Q: What does WC give for orthorhombic ordered PbHf0.5Zr0.5F6 (space group C222, orthorhombic)?
A: The calculated bandgap energy is 4.94 eV.